Computed values

TiN electrode on a dielectric bilayer of 1.8 nm HfO2 and 0.5 nm SiO2 with 1 yttrium, 3 nitrogen and 4 molybdenum atoms in the capping, oxygen and contact planes respectively
functional: VASP (PBE)
threshold voltage: 0.495 V
log10 of the gate leakage: -3.66 A/cm²
channel charge: 3.57 10¹²/cm²
effective work function: 4.69 eV

TiC metal gate on 2.1 nm of HfO2 over 0.5 nm of SiO2 with 1 aluminum atom(s) in the capping plane, 3 oxygen-plane and 4 contact-plane sites vacant, and 1 nitrogen plus 2 oxygen atoms in the second plane
functional: our DFT code (PBE)
threshold voltage: 0.531 V
log10 of the gate leakage: -5.33 A/cm²
channel charge: 2.73 10¹²/cm²
effective work function: 4.73 eV
work of separation: 9.06 J/m²

MoC/HfO2 (1.8 nm)/SiO2 (0.4 nm) with 1 Al in the cap plane and 2 Ir in the contact plane
functional: our DFT code (LDA)
threshold voltage: 0.419 V
log10 of the gate leakage: -2.62 A/cm²
channel charge: 5.58 10¹²/cm²
effective work function: 4.61 eV
work of separation: 3.63 J/m²